bare Ge(100) slab with p(2×2) dimer buckling, surface Ge atom (bonded to 2 Ge, and to C of the adsorbate; level with the adsorbate-free surface's top heavy atom) beside reacted CH2 (inserted into a surface Ge-Ge bond), coverage 0.78 per nm² by r2SCAN on r2SCAN+rVV10 geometries (remark: other products may be lower) → ground-state q_Bader(Ge) 0.35 e, QTAIM charge of Ge in the presence of the core hole, including the hole's charge 0.17 e